Q: What does PBEsol on r2SCAN geometries give for Sb impurity in divanadium nitride (space group P-31m) (Δμ_i ≤ 0 and vacancy E_f ≥ 0 as the only bounds on the rich limits, no limits from other compounds) (remark: the same calculation in r2SCAN missed its lab check; this route is in doubt)?
A: The equilibrium activation energy Q for diffusion via V vacancies in the V-rich limit, measured from its lowest-energy site is 5.14 eV and the equilibrium activation energy for diffusion by the V vacancy mechanism, relative to its most stable site (N-rich limit) is 3.45 eV.

Q: What does r²SCAN give for Mg impurity in vanadium mononitride (space group P-6m2) (Δμ_i ≤ 0 and vacancy E_f ≥ 0 as the only bounds on the rich limits, no limits from other compounds) (remark: this method missed its lab check; a structure wasn't relaxed in its final electronic state; this route is in doubt)?
A: The equilibrium activation energy Q for diffusion via V vacancies in the V-rich limit, measured from its lowest-energy site is 6.62 eV and the equilibrium activation energy for diffusion by the V vacancy mechanism, relative to its most stable site (N-rich limit) is 3.91 eV.